cubic Nb6BiSb in Pm-3, Sn_Sb, sublattice concentration 1/4 / PBEsol / density of states within about 0.4 eV of the Fermi energy: 0.806 states/eV per atom
hexagonal MoTe2, two-dimensional (2D) nanosheet, 1-layer slab / PBEsol / CBM effective mass: 0.56 m0
tetragonal PVO4 in I-4, (100) slab, 7.9 Å thick layer / PET-OMat-S (machine-learned potential) / surface formation energy: 0.66 J m⁻²
monoclinic LaTaO4 in C2/c / MACE-MPA-0+D3(BJ) (machine-learned potential) / ΔE_f: -3.48 eV/atom